Calculated properties

We ran DFT (PBE) on the (110) surface of TiTaGe2Si2 [F222] (8.4 Å film) (remark: doubtful: it includes the strain energy of another functional's geometry) and found that its surface energy is 2.1 J/m2.
When omega-phase Zr(0001) surface (thickness t = 11.5 Å) is calculated with EAM (force field), the surface energy is 1.7 J/m2. In the lab, Zr (α (hcp), P63/mmc) shows a mean surface energy of 1.9 J/m².